Calculated properties

## La2Pd3ZnGa4 (P-4m2)
r2SCAN meta-GGA results
bare intraband plasma frequency ħω_p: 4.40 eV
minimum unscreened plasma energy over polarizations: 3.33 eV
first (lowest) plasmon energy: 12.79 eV
plasmonic quality factor −ε_1/ε_2 at 633 nm: 0.59
percentage of solar radiation absorbed by an opaque slab: 35 %
daylight transmittance of a 10 nm film: 34 %

## AuGeAs2 (I-42d)
r2SCAN meta-GGA results
bare intraband plasma frequency ħω_p: 3.65 eV
first (lowest) plasmon energy: 15.31 eV
plasmonic quality factor −ε_1/ε_2 at 633 nm: 0.00
percentage of solar radiation absorbed by an opaque slab: 53 %
daylight transmittance of a 10 nm film: 41 %
hyperbolic spectral bandwidth Δ(ħω): 0.00 eV

## tetragonal Ca2In8Bi (P4/mmm)
r2SCAN meta-GGA results
bare intraband plasma frequency ħω_p: 5.30 eV
minimum unscreened plasma energy over polarizations: 5.15 eV
first (lowest) plasmon energy: 11.40 eV
plasmonic quality factor −ε_1/ε_2 at 633 nm: 1.1
percentage of solar radiation absorbed by an opaque slab: 22 %
daylight transmittance of a 10 nm film: 20 %

## orthorhombic LaBi2Sb2 (Cmcm)
r2SCAN+rVV10 results
bare intraband plasma frequency ħω_p: 3.72 eV
minimum unscreened plasma energy over polarizations: 1.42 eV
first (lowest) plasmon energy: 14.44 eV
plasmonic quality factor −ε_1/ε_2 at 633 nm: 0.17
percentage of solar radiation absorbed by an opaque slab: 37 %
daylight transmittance of a 10 nm film: 19 %

## tetragonal Fe4Pt5Cu (P4/mmm)
r2SCAN meta-GGA results
bare intraband plasma frequency ħω_p: 6.53 eV
minimum unscreened plasma energy over polarizations: 5.63 eV
first (lowest) plasmon energy: 23.23 eV
percentage of solar radiation absorbed by an opaque slab: 36 %
daylight transmittance of a 10 nm film: 16 %
hyperbolic spectral bandwidth Δ(ħω): 0.00 eV

## hexagonal YGa2 (P6/mmm)
r2SCAN meta-GGA results
bare intraband plasma frequency ħω_p: 4.77 eV
minimum unscreened plasma energy over polarizations: 4.18 eV
first (lowest) plasmon energy: 14.08 eV
percentage of solar radiation absorbed by an opaque slab: 50 %
daylight transmittance of a 10 nm film: 26 %
hyperbolic spectral bandwidth Δ(ħω): 0.00 eV

## hexagonal Hf4CuInN2 (P-6m2)
r2SCAN meta-GGA results
bare intraband plasma frequency ħω_p: 3.45 eV
minimum unscreened plasma energy over polarizations: 2.17 eV
first (lowest) plasmon energy: 15.06 eV
plasmonic quality factor −ε_1/ε_2 at 633 nm: 0.12
percentage of solar radiation absorbed by an opaque slab: 44 %
daylight transmittance of a 10 nm film: 29 %

## monoclinic Sc6GaAs2S3 (C2/m)
r2SCAN meta-GGA results
bare intraband plasma frequency ħω_p: 3.29 eV
minimum unscreened plasma energy over polarizations: 3.15 eV
first (lowest) plasmon energy: 18.03 eV
percentage of solar radiation absorbed by an opaque slab: 56 %
daylight transmittance of a 10 nm film: 41 %
hyperbolic spectral bandwidth Δ(ħω): 0.00 eV

## tetragonal Fe5IrSi2 (P-4m2)
r2SCAN meta-GGA results
bare intraband plasma frequency ħω_p: 4.95 eV
minimum unscreened plasma energy over polarizations: 4.74 eV
first (lowest) plasmon energy: 21.25 eV
percentage of solar radiation absorbed by an opaque slab: 42 %
daylight transmittance of a 10 nm film: 18 %
hyperbolic spectral bandwidth Δ(ħω): 0.00 eV

## Ho3Os (Pnma)
r2SCAN meta-GGA results
bare intraband plasma frequency ħω_p: 2.10 eV
first (lowest) plasmon energy: 13.42 eV
percentage of solar radiation absorbed by an opaque slab: 44 %
daylight transmittance of a 10 nm film: 23 %
hyperbolic spectral bandwidth Δ(ħω): 0.00 eV
absorptive part ε_2 of the interband dielectric function averaged from 800 to 2500 nm: 37

## monoclinic Mg2Au4Zn3 (C2/m)
r2SCAN meta-GGA results
bare intraband plasma frequency ħω_p: 7.61 eV
minimum unscreened plasma energy over polarizations: 7.37 eV
plasmonic quality factor −ε_1/ε_2 at 633 nm: 1.5
percentage of solar radiation absorbed by an opaque slab: 19 %
daylight transmittance of a 10 nm film: 24 %
hyperbolic spectral bandwidth Δ(ħω): 0.00 eV

## monoclinic MoZn (P21/m)
r2SCAN meta-GGA results
bare intraband plasma frequency ħω_p: 4.36 eV
minimum unscreened plasma energy over polarizations: 3.77 eV
first (lowest) plasmon energy: 18.55 eV
percentage of solar radiation absorbed by an opaque slab: 41 %
daylight transmittance of a 10 nm film: 16 %
hyperbolic spectral bandwidth Δ(ħω): 0.00 eV